Formula & Case & Theory & Remark & Result \\
\hline
α-cristobalite SiO2(101) with 4.9 single silanols per nm² & reaction O-Co(EtCp)* + H2O → O-Co(OH)* + EtCpH (co-reactant's ligand exchange; following O-H* + Co(EtCp)2 → O-Co(EtCp)* + EtCpH; the grafted Co is bonded to one O and one OH of the surface), 1.63 nm² cell & transition-state theory on ωB97M-V//r2SCAN+rVV10 & r2SCAN+rVV10 missed its lab check on barriers; a spin crossing wasn't calculated; the products lie above the transition state & log10 of the rate of crossing the barrier in s⁻¹ (from the gas at 1 Torr, per free site, 100 °C) -3.0; log10 of the rate of crossing the barrier in s⁻¹ (from the gas at 1 Torr, per free site, 200 °C) -1.9; log10 of the rate of crossing the barrier in s⁻¹ (from the gas at 1 Torr, per free site, 300 °C) -1.2; log10 of the rate of crossing the barrier in s⁻¹ (from the gas at 1 Torr, per free site, 400 °C) -0.7 \\
Si(111) surface with each topmost Si atom bonded to one H atom & etch step (*Si)3SiI + HI(g) → (*Si)2SiI2 + *SiH (HI breaking the Si-Si back bond), 1.15 nm² cell & transition-state theory on rev-vdW-DF2//r2SCAN+rVV10 & r2SCAN+rVV10 missed its lab check on barriers & log10 of the rate of crossing the barrier in s⁻¹ (from the gas at 1 Torr, per free site, 25 °C) -27.2; log10 of the rate of crossing the barrier in s⁻¹ (from the gas at 1 Torr, per free site, 250 °C) -14.3; log10 of the rate of crossing the barrier in s⁻¹ (from the gas at 1 Torr, per free site, 600 °C) -7.3; log10 of the rate constant of crossing the barrier in s⁻¹ (from the adsorbed state, 25 °C) -20.8; log10 of the rate constant of crossing the barrier in s⁻¹ (from the adsorbed state, 250 °C) -6.6 \\
Si0.5Ge0.5(100)-(2×1), with one H on each dimer atom & etch step (*Ge)(*Si)(*SiH)Ge(OH) + H2O(g) → (*Ge)(*SiH)Ge(OH)2 + *SiH (H2O breaking the Ge-Si back bond), at the Ge that starts bonded to O at 1.81, Si at 2.40, Si at 2.48 and Ge at 2.45 Å, whose 2.40 Å bond breaks, 1.22 nm² cell & transition-state theory on r2SCAN+rVV10 & this method missed its lab check on barriers; one random arrangement of the alloy & log10 of the rate of crossing the barrier in s⁻¹ (from the gas at 1 Torr, per free site, 25 °C) -19.1; log10 of the rate of crossing the barrier in s⁻¹ (from the gas at 1 Torr, per free site, 250 °C) -10.2; log10 of the rate of crossing the barrier in s⁻¹ (from the gas at 1 Torr, per free site, 600 °C) -5.3; log10 of the rate constant of crossing the barrier in s⁻¹ (from the adsorbed state, 25 °C) -17.1; log10 of the rate constant of crossing the barrier in s⁻¹ (from the adsorbed state, 250 °C) -5.0; log10 of the rate constant of crossing the barrier in s⁻¹ (from the adsorbed state, 600 °C) 1.4 \\
Ge(100)(2×1) with two Br atoms per dimer (one on each Ge) & etch step (*Ge)GeBr3 + HBr(g) → *GeH + GeBr4(g) (HBr breaking the last Ge-Ge back bond; once the site has reacted with 2 Br2), 1.28 nm² cell & transition-state theory on HSE06-D3(BJ)//r2SCAN+rVV10 with a ωB97M-V cluster correction & r2SCAN+rVV10 missed its lab check on barriers; a barrierless path may exist; a higher saddle may lie on the way; includes the strain of a crowded layer; other bonds change too; the saddle covers only a later part of the step & log10 of the rate of crossing the barrier in s⁻¹ (from the gas at 1 Torr, per free site, 25 °C) 2.2; log10 of the rate of crossing the barrier in s⁻¹ (from the gas at 1 Torr, per free site, 250 °C) 2.5; log10 of the rate of crossing the barrier in s⁻¹ (from the gas at 1 Torr, per free site, 600 °C) 2.8; log10 of the rate constant of crossing the barrier in s⁻¹ (from the start of the path, 25 °C) -6.7; log10 of the rate constant of crossing the barrier in s⁻¹ (from the start of the path, 250 °C) 0.9; log10 of the rate constant of crossing the barrier in s⁻¹ (from the start of the path, 600 °C) 4.9 \\
CaF₂ surface with (111) orientation & ligand transfer F* + SiCl4 → Cl* + SiFCl3, which hands Cl to a top Ca atom (originally bonded to 7 F), 1.52 nm² cell & transition-state theory on rev-vdW-DF2//r2SCAN+rVV10 & r2SCAN+rVV10 missed its lab check on barriers & log10 of the rate of crossing the barrier in s⁻¹ (from the gas at 1 Torr, per free site, 150 °C) -1.2; log10 of the rate of crossing the barrier in s⁻¹ (from the gas at 1 Torr, per free site, 250 °C) -0.8; log10 of the rate of crossing the barrier in s⁻¹ (from the gas at 1 Torr, per free site, 350 °C) -0.4 \\
clean GaP(001)-2×4 with heterodimers & reaction Si2H6(g) → SiH3* + SiH3* (dissociative adsorption; SiH3 goes to the Ga atom and SiH3 to the P atom) at the two atoms of one dimer (bare Ga and bare P), 2.36 nm² cell & transition-state theory on r2SCAN+rVV10 & this method missed its lab check on barriers; the path's product lies well above the lowest & log10 of the rate of crossing the barrier in s⁻¹ (from the gas at 1 Torr, per free site, 400 °C) -2.5; log10 of the rate of crossing the barrier in s⁻¹ (from the gas at 1 Torr, per free site, 550 °C) -1.7; log10 of the rate of crossing the barrier in s⁻¹ (from the gas at 1 Torr, per free site, 700 °C) -1.0; log10 of the rate constant of crossing the barrier in s⁻¹ (from the adsorbed state, 400 °C) 4.7; log10 of the rate constant of crossing the barrier in s⁻¹ (from the adsorbed state, 550 °C) 6.0; log10 of the rate constant of crossing the barrier in s⁻¹ (from the adsorbed state, 700 °C) 6.9 \\
a-Al₂O₃ with 7.2 F/nm² & ligand transfer F* + GaCl3 → Cl* + GaFCl2, which hands Cl to a top Al atom (originally bonded to 2 O and 2 F), 1.11 nm² cell & transition-state theory on r2SCAN+rVV10 & this method missed its lab check on barriers; a higher saddle may lie on the way; a lower path may exist; one patch of a glass that a learned potential made; the products lie above the transition state; the surface is metastable, as it has a lower form & log10 of the rate of crossing the barrier in s⁻¹ (from the gas at 1 Torr, per free site, 350 °C) 3.7; log10 of the rate constant of crossing the barrier in s⁻¹ (from the adsorbed state, 150 °C) 0.0; log10 of the rate constant of crossing the barrier in s⁻¹ (from the adsorbed state, 250 °C) 2.4; log10 of the rate constant of crossing the barrier in s⁻¹ (from the adsorbed state, 350 °C) 4.1 \\
hydroxylated wurtzite ZnO(0001) with 5.6 bridging OH/nm² & reaction O-SnI3* + H2O → O-SnI2(OH)* + HI (co-reactant's ligand exchange; following O-H* + SnI4 → O-SnI3* + HI; the grafted Sn is bonded to two O of the surface; one surface proton has also moved), 1.08 nm² cell & transition-state theory on rev-vdW-DF2//r2SCAN+rVV10 & r2SCAN+rVV10 missed its lab check on barriers; other bonds change too; the barrier may be largely the molecule's release from another site; the polar slab has an unscreened field; the saddle may be that of another motion & log10 of the rate of crossing the barrier in s⁻¹ (from the gas at 1 Torr, per free site, 300 °C) -10.3; log10 of the rate of crossing the barrier in s⁻¹ (from the gas at 1 Torr, per free site, 400 °C) -8.4; log10 of the rate constant of crossing the barrier in s⁻¹ (from the adsorbed state, 100 °C) -21.2; log10 of the rate constant of crossing the barrier in s⁻¹ (from the adsorbed state, 200 °C) -13.9; log10 of the rate constant of crossing the barrier in s⁻¹ (from the adsorbed state, 300 °C) -9.1; log10 of the rate constant of crossing the barrier in s⁻¹ (from the adsorbed state, 400 °C) -5.7 \\
β-Si3N4(0001) with 6.0 F and 6.0 NH per nm² & ligand transfer F* + AlCl2(CH3) → Cl* + AlFCl(CH3), which hands Cl to a top Si atom (originally bonded to 3 N and 1 F), 1.50 nm² cell & transition-state theory on ωB97M-V//r2SCAN+rVV10 & r2SCAN+rVV10 missed its lab check on barriers; a higher saddle may lie on the way; a lower path may exist & log10 of the rate of crossing the barrier in s⁻¹ (from the gas at 1 Torr, per free site, 150 °C) -7.7; log10 of the rate of crossing the barrier in s⁻¹ (from the gas at 1 Torr, per free site, 250 °C) -6.2; log10 of the rate of crossing the barrier in s⁻¹ (from the gas at 1 Torr, per free site, 350 °C) -5.2; log10 of the rate constant of crossing the barrier in s⁻¹ (from the adsorbed state, 150 °C) -5.7; log10 of the rate constant of crossing the barrier in s⁻¹ (from the adsorbed state, 250 °C) -2.2; log10 of the rate constant of crossing the barrier in s⁻¹ (from the adsorbed state, 350 °C) 0.1 \\
C(100)-(2×1):F diamond, singly F-terminated dimer atoms & etch step F(g) → F (on the site's own C), with the surface's C-C parted (the first reaction of F• near the C-C back bond of (*C)2(*CF)CF), 1.01 nm² cell & transition-state theory on HSE06-D3(BJ)//r2SCAN+rVV10 with a ωB97M-V cluster correction & r2SCAN+rVV10 missed its lab check on barriers; another bond may react more easily; semilocal DFT tends to lower or remove radicals' barriers & log10 of the rate of crossing the barrier in s⁻¹ (from the gas at 1 Torr, per free site, 25 °C) -44.8; log10 of the rate of crossing the barrier in s⁻¹ (from the gas at 1 Torr, per free site, 250 °C) -24.0; log10 of the rate of crossing the barrier in s⁻¹ (from the gas at 1 Torr, per free site, 600 °C) -12.9 \\
hydroxylated rutile SnO2(110), with 4.7 terminal OH and 4.7 bridging OH per nm² & reaction OH* + H2S → SH* + H2O (surface group's replacement), 1.29 nm² cell & transition-state theory on RPBE//r2SCAN+rVV10 & not checked against measurements; sensitive to the slab's thickness & log10 of the rate of crossing the barrier in s⁻¹ (from the gas at 1 Torr, per free site, 100 °C) -17.8; log10 of the rate of crossing the barrier in s⁻¹ (from the gas at 1 Torr, per free site, 200 °C) -13.7; log10 of the rate of crossing the barrier in s⁻¹ (from the gas at 1 Torr, per free site, 300 °C) -10.9; log10 of the rate of crossing the barrier in s⁻¹ (from the gas at 1 Torr, per free site, 400 °C) -9.0 \\
otherwise clean InN(10-10) surface & reaction H2O(g) + H* → OH* + H2(g) (exchange with a surface group; the molecule's H atom bonds to the surface group's H atom, and the rest of the molecule stays on the surface) at a surface In atom, 1.61 nm² cell & transition-state theory on r2SCAN+rVV10 & not checked against measurements & log10 of the rate of crossing the barrier in s⁻¹ (from the gas at 1 Torr, per free site, 400 °C) 3.3; log10 of the rate of crossing the barrier in s⁻¹ (from the gas at 1 Torr, per free site, 550 °C) 3.3; log10 of the rate of crossing the barrier in s⁻¹ (from the gas at 1 Torr, per free site, 700 °C) 3.4; log10 of the rate constant of crossing the barrier in s⁻¹ (from the adsorbed state, 400 °C) 7.1; log10 of the rate constant of crossing the barrier in s⁻¹ (from the adsorbed state, 550 °C) 8.2; log10 of the rate constant of crossing the barrier in s⁻¹ (from the adsorbed state, 700 °C) 9.0 \\
CdF2(111) & ligand transfer F* + SiHCl(CH3)2 → Cl* + SiHF(CH3)2, which hands Cl to a top Cd atom (originally bonded to 7 F), 1.50 nm² cell & transition-state theory on rev-vdW-DF2//r2SCAN+rVV10 & r2SCAN+rVV10 missed its lab check on barriers & log10 of the rate of crossing the barrier in s⁻¹ (from the gas at 1 Torr, per free site, 150 °C) 1.7; log10 of the rate of crossing the barrier in s⁻¹ (from the gas at 1 Torr, per free site, 250 °C) 1.6; log10 of the rate of crossing the barrier in s⁻¹ (from the gas at 1 Torr, per free site, 350 °C) 1.5; log10 of the rate constant of crossing the barrier in s⁻¹ (from the adsorbed state, 150 °C) 8.8; log10 of the rate constant of crossing the barrier in s⁻¹ (from the adsorbed state, 250 °C) 9.4; log10 of the rate constant of crossing the barrier in s⁻¹ (from the adsorbed state, 350 °C) 9.8 \\
otherwise H-covered 3C-SiC(001)-2×1 & reaction PH3(g) → PH2* + H* (dissociative adsorption) at the two atoms of one dimer (bare Si and bare Si), 1.52 nm² cell & transition-state theory on r2SCAN+rVV10 & this method missed its lab check on barriers & log10 of the rate of crossing the barrier in s⁻¹ (from the gas at 1 Torr, per free site, 1350 °C) 4.5; log10 of the rate of crossing the barrier in s⁻¹ (from the gas at 1 Torr, per free site, 1600 °C) 4.3; log10 of the rate constant of crossing the barrier in s⁻¹ (from the adsorbed state, 1100 °C) 11.4; log10 of the rate constant of crossing the barrier in s⁻¹ (from the adsorbed state, 1350 °C) 11.6; log10 of the rate constant of crossing the barrier in s⁻¹ (from the adsorbed state, 1600 °C) 11.8 \\
α-AlF3(01-12) with one added AlF3 unit & ligand transfer F* + GeCl4 → Cl* + GeFCl3, which hands Cl to the added Al atom (originally bonded to 5 F), 1.92 nm² cell & transition-state theory on r2SCAN+rVV10 & this method missed its lab check on barriers; a higher saddle may lie on the way; a lower path may exist; the barrier may be largely the molecule's release from another site; the products lie above the transition state & log10 of the rate of crossing the barrier in s⁻¹ (from the gas at 1 Torr, per free site, 150 °C) -6.9; log10 of the rate of crossing the barrier in s⁻¹ (from the gas at 1 Torr, per free site, 250 °C) -5.2; log10 of the rate of crossing the barrier in s⁻¹ (from the gas at 1 Torr, per free site, 350 °C) -4.0; log10 of the rate constant of crossing the barrier in s⁻¹ (from the adsorbed state, 150 °C) -3.1; log10 of the rate constant of crossing the barrier in s⁻¹ (from the adsorbed state, 250 °C) 0.1; log10 of the rate constant of crossing the barrier in s⁻¹ (from the adsorbed state, 350 °C) 2.2 \\
clean InP(111)A-2×2 & reaction CCl4(g) → CCl3* + Cl* (dissociative adsorption; CCl3 goes to the P atom and Cl to the In atom) at two bonded surface atoms (bare In and bare P), 1.80 nm² cell & transition-state theory on rev-vdW-DF2//r2SCAN+rVV10 & r2SCAN+rVV10 missed its lab check on barriers & log10 of the rate of crossing the barrier in s⁻¹ (from the gas at 1 Torr, per free site, 400 °C) 1.8; log10 of the rate of crossing the barrier in s⁻¹ (from the gas at 1 Torr, per free site, 550 °C) 2.1; log10 of the rate of crossing the barrier in s⁻¹ (from the gas at 1 Torr, per free site, 700 °C) 2.3; log10 of the rate constant of crossing the barrier in s⁻¹ (from the adsorbed state, 400 °C) 9.7; log10 of the rate constant of crossing the barrier in s⁻¹ (from the adsorbed state, 550 °C) 10.4; log10 of the rate constant of crossing the barrier in s⁻¹ (from the adsorbed state, 700 °C) 10.8 \\
hydroxylated β-Ga2O3(010), with 5.8 terminal OH and 5.8 bridging OH per nm² & reaction OH* + H2S → SH* + H2O (surface group's replacement), 1.37 nm² cell & transition-state theory on r2SCAN+rVV10 & not checked against measurements; the barrier may be largely the molecule's release from another site; the products lie above the transition state & log10 of the rate of crossing the barrier in s⁻¹ (from the gas at 1 Torr, per free site, 200 °C) 4.5; log10 of the rate of crossing the barrier in s⁻¹ (from the gas at 1 Torr, per free site, 300 °C) 4.1; log10 of the rate of crossing the barrier in s⁻¹ (from the gas at 1 Torr, per free site, 400 °C) 3.8; log10 of the rate constant of crossing the barrier in s⁻¹ (from the adsorbed state, 100 °C) 8.7; log10 of the rate constant of crossing the barrier in s⁻¹ (from the adsorbed state, 200 °C) 9.5; log10 of the rate constant of crossing the barrier in s⁻¹ (from the adsorbed state, 300 °C) 10.1 \\
hydroxylated hexagonal La₂O₃(0001) (10.0 OH nm⁻²) & reaction O-AlMe(OiPr)* + H2O → O-Al(OH)(OiPr)* + CH4 (co-reactant's ligand exchange; following O-H* + AlMe2(OiPr) → O-AlMe(OiPr)* + CH4; the grafted Al is bonded to one O and one OH of the surface), 1.20 nm² cell & transition-state theory on RPBE//r2SCAN+rVV10 & r2SCAN+rVV10 missed its lab check on barriers & log10 of the rate of crossing the barrier in s⁻¹ (from the gas at 1 Torr, per free site, 100 °C) -11.5; log10 of the rate of crossing the barrier in s⁻¹ (from the gas at 1 Torr, per free site, 200 °C) -8.8; log10 of the rate of crossing the barrier in s⁻¹ (from the gas at 1 Torr, per free site, 300 °C) -7.0; log10 of the rate of crossing the barrier in s⁻¹ (from the gas at 1 Torr, per free site, 400 °C) -5.7 \\
clean (110) surface of InSb & reaction H2O(g) → OH* + H* (dissociative adsorption; OH goes to the In atom and H to the Sb atom) at two bonded surface atoms (bare In and bare Sb), 1.80 nm² cell & transition-state theory on r2SCAN+rVV10 & this method missed its lab check on barriers & log10 of the rate of crossing the barrier in s⁻¹ (from the gas at 1 Torr, per free site, 300 °C) -4.1; log10 of the rate of crossing the barrier in s⁻¹ (from the gas at 1 Torr, per free site, 400 °C) -3.0; log10 of the rate of crossing the barrier in s⁻¹ (from the gas at 1 Torr, per free site, 500 °C) -2.2; log10 of the rate constant of crossing the barrier in s⁻¹ (from the adsorbed state, 300 °C) -0.2; log10 of the rate constant of crossing the barrier in s⁻¹ (from the adsorbed state, 400 °C) 1.7; log10 of the rate constant of crossing the barrier in s⁻¹ (from the adsorbed state, 500 °C) 3.2 \\
amorphous Si2N2O with 1.7 NH2, 3.4 OH and 3.4 NH per nm² & etch step (*NH)2(*O)SiF + HF(g) → (*NH)2SiF2 + *OH (HF breaking the Si-O back bond, with a neighbouring group of the surface as the proton's relay), at the Si that starts bonded to F at 1.59, O at 1.64, N at 1.69 and N at 1.71 Å, whose 1.64 Å bond breaks, 1.18 nm² cell & transition-state theory on RPBE//r2SCAN+rVV10 & r2SCAN+rVV10 missed its lab check on barriers; its edge-sharing tetrahedra may be unusually reactive; one patch of a glass that a learned potential made; one site of one small amorphous model; the surface is metastable, as it has a lower form; this method's largest rise lies between other states & log10 of the rate of crossing the barrier in s⁻¹ (from the gas at 1 Torr, per free site, 250 °C) -6.0; log10 of the rate of crossing the barrier in s⁻¹ (from the gas at 1 Torr, per free site, 600 °C) -2.2; log10 of the rate constant of crossing the barrier in s⁻¹ (from the adsorbed state, 25 °C) -11.9; log10 of the rate constant of crossing the barrier in s⁻¹ (from the adsorbed state, 250 °C) -0.9; log10 of the rate constant of crossing the barrier in s⁻¹ (from the adsorbed state, 600 °C) 5.0 \\
bare Ag(111) surface & etch step CHF3(g) → CHF2 (on 1 Ag) + F (on 3 Ag) (CHF3 breaking its C-F bond), 1.15 nm² cell & transition-state theory on r2SCAN+rVV10 & not checked against measurements & log10 of the rate of crossing the barrier in s⁻¹ (from the gas at 1 Torr, per free site, 25 °C) -23.7; log10 of the rate of crossing the barrier in s⁻¹ (from the gas at 1 Torr, per free site, 250 °C) -11.9; log10 of the rate of crossing the barrier in s⁻¹ (from the gas at 1 Torr, per free site, 600 °C) -5.3; log10 of the rate constant of crossing the barrier in s⁻¹ (from the adsorbed state, 25 °C) -17.1; log10 of the rate constant of crossing the barrier in s⁻¹ (from the adsorbed state, 250 °C) -4.0 \\
clean (110) surface of GaAs & reaction PH3(g) → PH2* + H* (dissociative adsorption; PH2 goes to the Ga atom and H to the N atom) at two bonded surface atoms (bare Ga and bare N), 1.35 nm² cell & transition-state theory on RPBE//r2SCAN+rVV10 & r2SCAN+rVV10 missed its lab check on barriers & log10 of the rate of crossing the barrier in s⁻¹ (from the gas at 1 Torr, per free site, 400 °C) -2.8; log10 of the rate of crossing the barrier in s⁻¹ (from the gas at 1 Torr, per free site, 550 °C) -1.7; log10 of the rate of crossing the barrier in s⁻¹ (from the gas at 1 Torr, per free site, 700 °C) -1.0 \\